Q: What does HSE06 on r2SCAN+rVV10 geometries give for a polar o-phase (Pca21) ZrO2 (001) film with 6 layers of metal ions and vacuum on both sides (polar c direction, ε_∥ = -1.5% (biaxial), both faces bare, their signs taken from the polarization as cut) (remark: not checked against measurements; the film left that phase as it relaxed, and what it became depends on the search; the k-mesh can miss a band edge)?
A: The ionisation energy of the positively polarised face is 8.32 eV, the ionization potential (IP) of the negative polar face is 8.31 eV, the electron affinity of the positive polar surface is 3.31 eV, the χ (P⁻ surface) is 3.30 eV and the calculated bandgap (counting any surface states) is 5.01 eV.

Task: estimate the one-shot HSE06 on r2SCAN+rVV10 orbitals and geometries result for a free-standing (010) film of 6 cation layers cut from antipolar orthorhombic (Pbca) Hf0.5Zr0.5O2 (indexed on a 10.0 × 5.2 × 5.1 Å cell, Hf and Zr in alternate planes, with 5 H2O taken up on each face per 51 Å² cell) (remark: this method missed its lab check; some molecules are loosely bound and turn easily; sensitive to the arrangement of H; the k-mesh can miss a band edge).
Answer: bulk-based ionization potential (IP) of the surface with higher E_vac 6.82 eV and ionization energy from the bulk VBM at the surface with the lower vacuum level 6.61 eV

Q: What does HSE06 on r2SCAN+rVV10 geometries give for a t-HfO2 (110) slab in vacuum (P42/nmc, 6 cation layers) (orientation referred to a 3.6 Å × 3.6 Å × 5.2 Å cell, in-plane strain ε_xx = ε_yy = -3%, uncovered faces) (remark: this method missed its lab check; it may have no barrier to the lower form; only metastable; the k-mesh can miss a band edge)?
A: The E_vac − E_VBM(bulk) averaged over both surfaces is 9.19 eV.